Computed values

According to r2SCAN, BaZnSi$_{3}$O$_{8}$ (P$\bar{1}$, triclinic) has a bulk modulus B of 82 GPa.

At the r2SCAN level, ZrCu3Al2 (P6/mmm) shows a bulk modulus B of 134 GPa.

At the r2SCAN+rVV10 level, C$_{4}$H$_{8}$Br$_{4}$O$_{2}$Sn (Pbcn, orthorhombic) shows a bulk modulus B of 16 GPa.

According to r2SCAN, pyrochlore Y$_{2}$Rh$_{2}$O$_{7}$ has a bulk modulus B of 209 GPa.

At the r2SCAN level, BaPt$_{2}$Al$_{3}$ (Cmcm, orthorhombic) shows a bulk modulus B of 106 GPa.

At the r2SCAN level, Sc$_{5}$Si$_{2}$S$_{2}$ (Cmce, orthorhombic) shows a bulk modulus B of 94 GPa.

At the r2SCAN level, Ca$_{3}$Au$_{2}$ (R$\bar{3}$, rhombohedral) shows a bulk modulus B of 42 GPa.

At the r2SCAN level, Cu$_{2}$ZnIn$_{2}$S$_{5}$ (Cm, monoclinic) shows a bulk modulus B of 74 GPa.

At the r2SCAN level, BaGa(BO3)F2 (P63/m) shows a bulk modulus B of 78 GPa.

According to r2SCAN, La4IrIn (F-43m) has a bulk modulus B of 53 GPa.

According to r2SCAN, TiGaAl$_{2}$ (P4/mmm, tetragonal) has a bulk modulus B of 115 GPa.

At the r2SCAN level, MgTiF6 (R-3) shows a bulk modulus B of 17 GPa.

At the r2SCAN level, RhIrO$_{4}$ (Cmmm, orthorhombic) shows a bulk modulus B of 277 GPa.

According to r2SCAN, HfNb3C2As2 (P3m1) has a bulk modulus B of 208 GPa.

According to r2SCAN+rVV10, C$_{6}$H$_{6}$N$_{2}$O$_{4}$ (Pc, monoclinic) has a bulk modulus B of 19 GPa.

According to r2SCAN, Eu3Ga2P4 (C2/c) has a bulk modulus B of 57 GPa.